cubic ScRhZn4 (#216)
functional: HSE06
theoretical widest band gap in the vicinity of the Fermi level: 0.577 eV
theoretical HOMO-LUMO energy gap ΔE_HL: 0.577 eV

monoclinic AgAuC2N2S2 (#9)
functional: r²SCAN
E_f: 0.20 eV atom⁻¹